First-principles data

| compound | symmetry | system | theory | net p spin on the atom (in its PAW sphere) [electrons] |
|---|---|---|---|---|
| monoclinic hafnium oxide | P21/c, #14 | complex formed by Sc incorporated on the Hf sublattice and an O vacancy defect, charge 0, spin 1/2, on the O site with 3 Hf at a mean 2.08 Å, about C1 symmetry, nucleus: O with 3 Hf at 2.10 to 2.26 Å and 1 Sc at 2.23 Å, 4.43 Å from the atom with the most spin | DFT-HSE06 | 0.014 |